{"formula": "cubic diamond (carbon)", "case": "N-N pair (NC–NC), charge +1, spin 1/2, about D3d symmetry, nucleus: C with 4 C at 1.53 to 1.54 Å, 2.92 Å from the atom with the most spin, mean of 6 alike", "xc": "r2SCAN on HSE06 geometries", "remark": "in a test radical the isotropic part was over 25% off the all-electron value", "isotropic HFCC for ¹³C [MHz]": 0.36, "anisotropic ¹³C HFC A_aniso (A∥ = A_iso + 2A_aniso) [MHz]": 0.50}
{"formula": "β-silicon carbide", "case": "C-Al pair (CSi–AlSi), 3C polytype, charge 0, spin 1/2, about Cs symmetry, nucleus: C with 4 Si at 1.88 to 1.89 Å, 2.98 Å from the atom with the most spin, mean of 2 alike", "xc": "r2SCAN on HSE06 geometries", "remark": "in a test radical the isotropic part was over 25% off the all-electron value", "isotropic HFCC for ¹³C [MHz]": 11.3, "anisotropic ¹³C HFC A_aniso (A∥ = A_iso + 2A_aniso) [MHz]": 5.91}
{"formula": "corundum (alumina)", "case": "Cl-C pair (ClO–CAl), charge +1, spin 1/2, about C1 symmetry, nucleus: C with 3 O at 1.35 to 1.41 Å, part of the defect and with the most spin", "xc": "DD-PBE0 on HSE06 geometries", "isotropic HFCC for ¹³C [MHz]": 620, "anisotropic ¹³C HFC A_aniso (A∥ = A_iso + 2A_aniso) [MHz]": 79.3, "∫(ρ↑ − ρ↓) dV over the atom's Voronoi cell [electrons]": 0.699}
{"formula": "HfO2", "sg": "Pca21", "case": "C on O's site next to Ta on Hf's site, charge 0, spin 1/2, on the O site with 3 Hf at a mean 2.10 Å, about C1 symmetry, nucleus: C with 1 Ta at 1.96 Å and 2 Hf at 2.23 to 2.24 Å, part of the defect and with the most spin", "xc": "r2SCAN on HSE06 geometries", "remark": "this charge is never the stable one; the electron may be partly the host's own; in a test radical the isotropic part was over 25% off the all-electron value", "isotropic HFCC for ¹³C [MHz]": 84.9, "anisotropic ¹³C HFC A_aniso (A∥ = A_iso + 2A_aniso) [MHz]": 55.3}
{"formula": "AlN (aluminum nitride)", "case": "S-C pair (SN–CN), charge +1, spin 1/2, about Cs symmetry, nucleus: C with 4 Al at 1.94 to 2.03 Å, part of the defect and with the most spin", "xc": "r2SCAN on HSE06 geometries", "remark": "in a test radical the isotropic part was over 25% off the all-electron value", "isotropic HFCC for ¹³C [MHz]": 74.2, "anisotropic ¹³C HFC A_aniso (A∥ = A_iso + 2A_aniso) [MHz]": 57.9}
{"formula": "α-quartz silica", "case": "Hf-C pair (HfSi–CSi), charge +1, spin 1/2, about C1 symmetry, nucleus: C with 3 O at 1.25 to 1.30 Å, part of the defect, 2.6 Å from the atom with the most spin", "xc": "r2SCAN on HSE06 geometries", "remark": "in a test radical the isotropic part was over 25% off the all-electron value", "isotropic HFCC for ¹³C [MHz]": -0.37, "anisotropic ¹³C HFC A_aniso (A∥ = A_iso + 2A_aniso) [MHz]": 1.02}